* Ru3Ta5 [P4/mmm]: r2SCAN+SOC (remark: doubtful: it includes the strain energy of another functional's geometry) E_f -0.33 eV/atom